According to DFT (r2SCAN), Cl at the Σ5 (310)[001] symmetric tilt grain boundary in bcc W (substituting for W 1.5 Å from the boundary plane, one solute atom per 0.79 nm²) (remark: this method missed its lab check) has a segregation energy from a substitutional site in bulk W (negative if bound) of -1.64 eV.